orthorhombic Ag5PS4Cl2 (Amm2), under +2.25% shear between [001] and [100] | GGA-PBEsol | mean nearest-neighbour (NN) spacing 2.318 Å | shortest P–neighbor distance in the first coordination shell 2.075 Å | first-shell P bond distance (max.) 2.080 Å